First-principles data

Ti₃PtO (space group I4/mcm), neutral vacant O site (Va_O), 40 atoms per supercell; r2SCAN; average outward breathing displacement of the defect's nearest neighbours: -0.050 Å; maximum host-atom displacement Δr_max: 0.070 Å
Sc₄CSe₃ (space group I4/mmm); r2SCAN; average volume per atom: 18.8 Å³/atom
Cu₂CdSiSSe₃ (space group Cm), (010)-oriented surface, film 8.0 angstroms in thickness; N12-SX; ionization energy: 6.04 eV
ZrTi₂SnSe₈, neutral vacant Se site (Va_Se) (next to 1 Sn and 2 Ti) in a sheet, 24 atoms per supercell; mTASK (remark: doubtful); E_vac − E_CBM: 4.87 eV
Nb2W3Mo2 (space group R-3m), neutral W-on-Mo antisite, 28-atom cell, from the pure elements; HSE06 (remark: doubtful: it includes the strain energy of another functional's geometry); defect formation energy: 0.12 eV
anatase titania, (110)-oriented surface, film 6.7 angstroms in thickness; PBEsol; ionization energy: 6.54 eV; vs experiment: TiO2 (anatase, I41/amd): ionisation energy = 7.3 eV (valence band maximum relative to vacuum)
Y₂Fe₃Al (space group P6₃/mmc), (101̄0)-oriented surface, film 13.4 angstroms in thickness; r2SCAN; mean NN distance: 2.705 Å; film thickness (nucleus to nucleus): 12.46 Å; minimum distance between any two atoms: 2.385 Å
Pt₂Ni₃CuAl₆ (space group Amm2), neutral Ni antisite on the Al site (Ni_Al) (next to 6 Al, 2 Cu, 2 Ni and 4 Pt), 24-atom cell, μ_i = μ_i(pure element); r2SCAN; defect formation energy: 0.92 eV
Y3CuSiS7 (space group P63); r2SCAN; formation enthalpy: -1.80 eV per atom
ordered In₀.₇₅Al₀.₂₅Sb (space group P3m1), (112̄0)-oriented surface, film 9.1 angstroms in thickness; r2SCAN; E_vac − E_CBM: 3.74 eV
Mg₅Y (space group R32), neutral vacant Mg site (Va_Mg) (next to 10 Mg and 2 Y), 24 atoms per supercell; HSE06; density of states N(E) averaged over approximately E_F ± 0.4 eV: 0.506 states/eV per atom
Li2YLuF8 (space group I-4); HSE06@PBE; theoretical VBM–CBM gap: 10.34 eV
CsRbAgSb (space group P2₁/m); DD-r2SCANH; theoretical width of the largest electronic gap close to E_F: 2.146 eV; theoretical energy gap between occupied and unoccupied states: 2.146 eV
BrCl (bromine chloride) (space group Cmcm); mTASK; hole effective mass (harmonic mean over directions): 1.714 m_0
AgZn2GaSe4 (space group Pm), Br substituting for Se (next to 1 Ga and 3 Zn), 1 in 16; PET-OMat-S (machine-learned potential); substitutional energy: 0.41 eV
BaSr₂Ti₃O₉ (space group P3̄m1), Ti-site Nb (Nb_Ti) (site 1 of 2), 1 out of 6; PET-MAD-S 1.6 (machine-learned potential); substitutional energy: 1.29 eV